{"compound": "CaBe2Ge2-type LaNi2As2", "system": "(112) face", "method": "RPBE", "RPBE E_ads(CO, molecular) [eV]": -1.35}